RhPdAl2 (R-3m), (01-15) surface | DFT-r2SCAN | work function: 4.65 eV